Simulation summary

compound	symmetry	theory	result	experiment
CaBa3N2F2	Cm	HSE	calculated minimum direct band gap 2.31 eV	-
HgCd2	I4/mmm	r²SCAN	total magnetic moment per atom 0.0 Bohr magnetons per atom	-
BiIn2As	I-42d	r²SCAN	total magnetic moment per atom 0.0 Bohr magnetons per atom	-
B2 CoGa	Pm-3m	r²SCAN	calculated Eg 0.0 eV	-
L12 Ni3Si	-	r²SCAN	E_f -0.4 eV atom⁻¹	formation enthalpy = -149 kJ/mol, or -0.386 eV/atom (298 K)
GdNi7O12	Im-3	r2SCAN+DMFT at 600 K	magnetic-ion share of the DOS at whichever edge of that gap has the smaller share 0.00 %	-
Mo5B6	Cmmm	r²SCAN	mass density 8.35 g/cm^3; formation energy with respect to competing phases 41 meV per atom; cohesive energy (E_coh) 6.40 eV atom⁻¹; D(EF) 0.39 per eV per atom	-
(001)-oriented AlCuTa surface	Amm2	r²SCAN	surface formation energy 2.5 J/m^2	-